AMSET without the carriers' screening of phonons (r2SCAN's bands fitted to HSE06's, with spin-orbit coupling) gives Pt$_{4}$Ge$_{3}$SiTe$_{4}$ (space group R3) (temperature: 300, bands: hse06, carriers: holes, doping: 19) a Seebeck coefficient with 10¹⁹ holes per cm³ at 300 K by AMSET of 283 μV/K, a peak power factor with holes at 300 K by AMSET of 138.2 μW/(cm K²), a peak power factor with holes at 300 K by AMSET along the best axis of 142.9 μW/(cm K²), a ratio of the best axis's peak power factor with holes at 300 K by AMSET to the worst axis's at that doping of 1.1 and a peak figure of merit with holes at 300 K for an assumed lattice of 1.62.
AMSET without the carriers' screening of phonons (r2SCAN's bands fitted to HSE06's, with spin-orbit coupling) gives Sc5Pt2Au3Sn3Sb2 (space group Imm2) (temperature: 300, bands: hse06, carriers: holes, doping: 19) a Seebeck coefficient with 10¹⁹ holes per cm³ at 300 K by AMSET of 278 μV/K, a peak power factor with holes at 300 K by AMSET of 40.9 μW/(cm K²), a peak power factor with holes at 300 K by AMSET along the best axis of 41.7 μW/(cm K²), a ratio of the best axis's peak power factor with holes at 300 K by AMSET to the worst axis's at that doping of 1.1 and a peak figure of merit with holes at 300 K for an assumed lattice of 0.75.
AMSET without the carriers' screening of phonons (r2SCAN's bands fitted to HSE06's, with spin-orbit coupling) predicts that CsCu3O2 (space group P-3m1) (temperature: 300, bands: hse06, carriers: holes, doping: 19) has a Seebeck coefficient with 10¹⁹ holes per cm³ at 300 K by AMSET of 371 μV/K, a peak power factor with holes at 300 K by AMSET of 3.3 μW/(cm K²), a peak power factor with holes at 300 K by AMSET along the best axis of 5.1 μW/(cm K²), a ratio of the best axis's peak power factor with holes at 300 K by AMSET to the worst axis's at that doping of 1000 and a peak figure of merit with holes at 300 K for an assumed lattice of 0.08.
AMSET without the carriers' screening of phonons (r2SCAN's bands fitted to HSE06's, with spin-orbit coupling) predicts that stannite Cu$_{2}$CdSiTe$_{4}$ (space group I$\bar{4}$2m) (temperature: 300, bands: hse06, carriers: holes, doping: 19) has a Seebeck coefficient with 10¹⁹ holes per cm³ at 300 K by AMSET of 262 μV/K, a peak power factor with holes at 300 K by AMSET of 14.3 μW/(cm K²), a peak power factor with holes at 300 K by AMSET along the best axis of 14.8 μW/(cm K²), a ratio of the best axis's peak power factor with holes at 300 K by AMSET to the worst axis's at that doping of 1.1 and a peak figure of merit with holes at 300 K for an assumed lattice of 0.34.
AMSET without the carriers' screening of phonons (r2SCAN's bands fitted to HSE06's, with spin-orbit coupling) predicts that LaPdBi (space group F-43m) (temperature: 300, bands: hse06, carriers: holes, doping: 19) has a Seebeck coefficient with 10¹⁹ holes per cm³ at 300 K by AMSET of 192 μV/K, a peak power factor with holes at 300 K by AMSET of 30.7 μW/(cm K²), a peak power factor with holes at 300 K by AMSET along the best axis of 30.7 μW/(cm K²), a ratio of the best axis's peak power factor with holes at 300 K by AMSET to the worst axis's at that doping of 1.0 and a peak figure of merit with holes at 300 K for an assumed lattice of 0.63.
AMSET without the carriers' screening of phonons (r2SCAN's bands fitted to HSE06's, with spin-orbit coupling) gives Ag$_{2}$CdP$_{8}$ (space group P2$_{1}$/c) (temperature: 300, bands: hse06, carriers: holes, doping: 19) a Seebeck coefficient with 10¹⁹ holes per cm³ at 300 K by AMSET of 190 μV/K, a peak power factor with holes at 300 K by AMSET of 5.8 μW/(cm K²), a peak power factor with holes at 300 K by AMSET along the best axis of 8.7 μW/(cm K²), a ratio of the best axis's peak power factor with holes at 300 K by AMSET to the worst axis's at that doping of 3.6 and a peak figure of merit with holes at 300 K for an assumed lattice of 0.15.
AMSET without the carriers' screening of phonons (r2SCAN's bands fitted to HSE06's, with spin-orbit coupling) gives RbGe$_{3}$As$_{3}$ (space group Pnma) (temperature: 300, bands: hse06, carriers: holes, doping: 19) a Seebeck coefficient with 10¹⁹ holes per cm³ at 300 K by AMSET of 380 μV/K, a peak power factor with holes at 300 K by AMSET of 5.3 μW/(cm K²), a peak power factor with holes at 300 K by AMSET along the best axis of 10.3 μW/(cm K²), a ratio of the best axis's peak power factor with holes at 300 K by AMSET to the worst axis's at that doping of 37.3 and a peak figure of merit with holes at 300 K for an assumed lattice of 0.15.